Simulation summary

r²SCAN run on BaCuSi2P3 (space group P21/m), at 600 K finished: a-axis phonon thermal conductivity κph = 0.92 W/(m K), κL,b = 1.1 W/(m K), c-axis phonon thermal conductivity kph = 0.63 W/(m K)